We ran DFT (r2SCAN) on ordered Zr0.5Ti0.5Zn2 [Pmmm] and found that its plasma frequency ω_p is 3.55 eV, its Fermi-surface rms average of v_F is 3.49 ×10⁵ m/s, its resistivity–mean free path product (ρλ) is 14.3 ×10⁻¹⁶ Ω m², its plasma frequency along the direction where it is lowest is 2.06 eV, its largest principal value of ω_p is 5.39 eV and its best-axis ρλ is 6.34 ×10⁻¹⁶ Ω m².
When Mg4RhAu2 [R-3m] is calculated with DFT (r2SCAN), the avg. Bader charge (Mg) is 1.57 e, the avg. Bader charge (Rh) is -1.55 e and the avg. Bader charge (Au) is -2.36 e.
We ran r2SCAN+U on SrCuMg(PO4)2 [P-1] and found that its unsigned quadrupole coupling constant (QCC) of Cu is 93.1 MHz, its position of the highest-frequency peak in the copper NQR spectrum is 46.6 MHz, its principal EFG component V_zz at the Mg site is -1.56 ×10²¹ V/m², its electric field gradient asymmetry η at the magnesium nucleus is 0.10, its unsigned quadrupole coupling constant (QCC) of Mg is 7.50 MHz and its position of the highest-frequency peak in the magnesium NQR spectrum is 2.25 MHz.
When LaZnAsN [R3m] is calculated with DFT (r2SCAN), the absorption cross section per unit volume of a small sphere in water from 400 to 700 nm is 17 μm²/μm³ and the absorption cross section per unit volume of a small sphere in water from 700 to 1350 nm is 9.7 μm²/μm³.
We ran DFT (r2SCAN) on Sc3HfZn2 [P4/mmm] and found that its average Bader volume per Sc atom is 12.9 Å³, its average Bader volume per Hf atom is 32.5 Å³ and its average Bader volume per Zn atom is 24.7 Å³.
When Ca3Mg9Zn2 [Immm] is calculated with DFT (r2SCAN), the occupation n_3d per Zn atom is 10 and the normalized first moment of the occupied Zn 3d projected density of states about E_F is -7.34 eV.
We ran DFT (r2SCAN) on Ca8RhSn2 [C2/m] and found that its modulus of rigidity (G) is 18.5 GPa, its modulus of elasticity is 46.2 GPa, its Poisson ratio (ν) is 0.25, its density is 3.25 g cm⁻³, its bulk modulus is 30.1 GPa and its elastic anisotropy (universal index) is 0.90.
When ordered Cu2Br0.5Cl2.5 [Pmmn] is calculated with r2SCAN shifted to the HSE06 gap, the index of refraction along a at a wavelength of 589 nm is 1.34, the index of refraction for b-polarized light (589 nm) is 1.12 and the refractive index for 589 nm light polarised parallel to the c-axis is 0.94.